Simulation summary

Within r²SCAN, Mg3CrH7 [Cmcm] is found to have a mean Bader charge (Mg) of 1.65 e, a mean Bader charge (Cr) of 0.36 e and a mean Bader charge (H) of -0.76 e. Within r²SCAN, PtAu5 [#65] is found to have a mean Bader charge (Pt) of -0.10 e and a mean Bader charge (Au) of 0.02 e.